Formula	Space group	Functional	Result
MgIn2Se4	I-4	HSE06	elastic constant C33 44.26 GPa; elastic constant C44 22.90 GPa; polycrystalline Poisson's ratio ν (Hill average) 0.268; polycrystalline longitudinal elastic wave velocity vl 3.251 km/s; polycrystalline shear wave velocity 1.829 km/s; Debye temperature (elastic) 197.3 K
Mn2FeAs	F-43m	PBEsol	bulk modulus B 236 GPa